[ωB97M-V/SMD//B3LYP-D4 with no outer waters] [VO(C₄H₄O₆)(OH)(H₂O)₂] dissolved in water, distorted octahedral, singlet, ligand bound by 1 alcohol O and 1 carboxyl O, protonated at alcohol O and carboxyl O; ligand, in any protonation state: L-tartrate: Wiberg bond index (WBI) of the V–O(alcohol) bond to the ligand = 0.86, V–ligand Wiberg bond order (carboxyl O donor) = 0.45, WBI(V–O_oxo) = 2.08, WBI of the V–O(hydroxide) bond = 0.98, lowest V–OH2 Wiberg bond index = 0.10, max Wiberg BO for V–aqua bonds = 0.31